DFT results

## CoV2F9 in P-3m1
DFT-r2SCAN results
incompressibility: 103 GPa

## Sr4BiAsO in I4mm
r2SCAN+rVV10 results
incompressibility: 45 GPa